Simulation summary

Calculations on RbBa3CrTiRu2O12 (Cmme) with r2SCAN yield a K0 of 172 GPa.

With r2SCAN, we obtain for ZrFe2Co2Si2 (Pnnm) a K0 of 172 GPa.

With r2SCAN+rVV10, we obtain for Ge1 S5 Sc2 (No. 59) a computed minimum direct band gap of 1.50 eV.

With r2SCAN, we obtain for YCuMgO3 (R3m) a net spin moment of 0.0 μ_B/atom.

With r2SCAN, we obtain for monoclinic Cr3S4 an enthalpy of formation of -1.0 eV atom⁻¹. Experiment gives Cr3S4 (C2/m) a formation enthalpy of -599.2 kJ/mol (brezinaite, 298.15 K).

With PBEsol, we obtain for Co2 Cu1 In2 Ni1 Ti2 (No. 115) a density ρ of 8.48 g/cc, a decomposition energy (negative if stable) of 22 meV/atom and a DOS(EF) of 0.69 per eV per atom.

Calculations on Ge3S5 (P21) with r2SCAN+rVV10 yield a density ρ of 3.33 g/cc, a decomposition energy (negative if stable) of 70 meV/atom and an atomization energy per atom of 3.75 eV atom⁻¹.

Calculations on Co1 Ni2 P2 (No. 166) with r2SCAN+rVV10 (remark: the magnetic order is undecided) yield a maximum magnetic moment on an individual atom of 0.30 Bohr magnetons, a saturation magnetization of 0.00 T, a magnitude of the spin polarisation of the Fermi-level density of states of 0.00 % and an energy gain of the FM state over the most stable alternative spin configuration of -1.6 meV per magnetic atom.

Calculations on CsBiMoSe5 (P1) with r2SCAN yield a V/N of 32 Å³/atom.

Calculations on Co1 Cr2 Ga1 (No. 123) with r2SCAN yield a density ρ of 7.67 g/cc, a decomposition energy (negative if stable) of 92 meV/atom, an atomization energy per atom of 3.64 eV atom⁻¹ and a DOS(EF) of 0.39 per eV per atom.

With r2SCAN, we obtain for the (210) surface of CrMnFeC (Pna21) a surface energy of 2.3 J m⁻².

With HSE06, we obtain for Cr1 Cs8 F1 N9 O5 (No. 1) a computed VBM–CBM gap of 2.0 eV.

With r2SCAN, we obtain for a B2 Ba1 C2(103) slab (No. 140) a surface energy of 1.1 J m⁻².

Calculations on Ba2Fe3O6(O2) (I-42m) with HSE06 yield a V/N of 19 Å³/atom.

With r2SCAN, quasi-harmonic to first order, we obtain for scheelite-type calcium selenate a direction-averaged linear expansion coefficient αL(300 K) computed with the r2SCAN functional of 14.2 ppm/°C, a mean αL (r²SCAN, 300–1000 K) of 15.7 ppm/°C, an average Grüneisen parameter at 300 K (r2SCAN) of 1.45 and a r2SCAN thermal pressure coefficient at 300 K of 3.53 MPa/K.

Calculations on Li1 N3 Sn2 (No. 36) with HSE06 yield a computed minimum direct band gap of 2.06 eV, a density ρ of 5.66 g/cc and a decomposition energy (negative if stable) of 109 meV/atom.

Calculations on BaLaCoRuO6 (P-1) with r2SCAN+U yield a maximum magnetic moment on an individual atom of 2.66 Bohr magnetons, a saturation magnetization of 0.00 T and an energy gain of the FM state over the most stable alternative spin configuration of -26 meV per magnetic atom.

Calculations on Gd2 Mo1 O5 (No. 12) with r2SCAN yield an enthalpy of formation of -3.2 eV atom⁻¹.

With r2SCAN+rVV10, we obtain for Bi1 Ir2 O7 (No. 41) (remark: the magnetic order is undecided) a maximum magnetic moment on an individual atom of 0.59 Bohr magnetons, a saturation magnetization of 0.03 T, a magnitude of the spin polarisation of the Fermi-level density of states of 9 % and an energy gain of the FM state over the most stable alternative spin configuration of -8 meV per magnetic atom.

Calculations on Ge4 Ni3 (No. 12) with the learned potential PET-OMATPES, at its own relaxed structure and not DFT's yield an equilibrium volume predicted by a machine-learned interatomic potential of 14.02 Å³/atom, an E_f (MLIP energies, MLIP-relaxed geometries) of -0.192 eV atom⁻¹ and a MLIP energy above competing phases (MLIP-relaxed structures) of 26 meV/atom.

Calculations on Na7 O6 V1 (No. 134) with r2SCAN yield an enthalpy of formation of -1.8 eV atom⁻¹.

With r2SCAN, we obtain for Al2 In1 Nb1 (No. 51) (no spin) an enthalpy of formation of -0.2 eV atom⁻¹.

With DD-r2SCANH with spin-orbit coupling, we obtain for double perovskite Ba2MgTeO6 an Eg^dir − Eg (DD-r2SCANH) of 0.00 eV.

Calculations on Ca3 Ga1 La1 Sb4 (No. 2) with r2SCAN yield a decomposition energy (negative if stable) of 21 meV/atom.